CdTe4Zn3 [R3m, rhombohedral], +3% uniaxial strain along [11-20]
functional: HSE06
calculated minimum direct band gap: 1.818 eV

CoMnZn4 [P4/mmm, tetragonal], -3% uniaxial strain along [100]
functional: HSE06
remark: without LO-TO splitting
highest Γ-point phonon frequency: 218 cm-1

BrSSc [C2/m, monoclinic]
functional: DD-r2SCANH
calculated minimum direct band gap: 4.620 eV

C2Ge2Pb5Sn [R3m, rhombohedral]
functional: optB88-vdW
formation energy: 0.79 eV/atom